HSE06 on r2SCAN geometries run on a-InGaZnO₄ (low density, 5.53 g/cc), O atom (neighbours Zn at 1.89 Å (which has 4 O), In at 2.18 Å (5 O), In at 2.20 Å (5 O), In at 2.24 Å (6 O); 2.63 Å from the defect) at interstitial H (charge -1; as H on metal; nearest metals In at 1.8 Å, In at 2.3 Å, Ga at 3.2 Å, Zn at 3.5 Å and Ga at 3.5 Å) (remark: such values missed their lab check; a learned potential made the glass; usually not the lowest form at this charge) finished: quadrupole coupling C_Q of ¹⁷O = 1.06 MHz, field-gradient asymmetry η = 0.55